First-principles data

Calculations on NbP (space group No. 225) with PW91 (remark: doubtful: it includes the strain energy of another functional's geometry) yield a relative energy vs. the I41md polymorph of 377.4 meV atom⁻¹.